First-principles data

Task: estimate the r2SCAN + SOC result for holes in Cs2HgF4 (I4/mmm).
Answer: 900 K Seebeck coefficient when doped to 1e+18 carriers per cubic centimeter 800 μV K⁻¹, 900 K Seebeck coefficient when doped to 1e+19 carriers per cubic centimeter 602 μV K⁻¹, 900 K Seebeck coefficient when doped to 1e+20 carriers per cubic centimeter 406 μV K⁻¹ and 900 K Seebeck coefficient when doped to 1e+21 carriers per cubic centimeter 219 μV K⁻¹

Task: estimate the HSE06 + SOC result for holes in Sr2InNbO6 (P21/c).
Answer: 300 K Seebeck coefficient when doped to 1e+18 carriers per cubic centimeter 746 μV K⁻¹, 300 K Seebeck coefficient when doped to 1e+19 carriers per cubic centimeter 548 μV K⁻¹, 300 K Seebeck coefficient when doped to 1e+20 carriers per cubic centimeter 351 μV K⁻¹ and 300 K Seebeck coefficient when doped to 1e+21 carriers per cubic centimeter 166 μV K⁻¹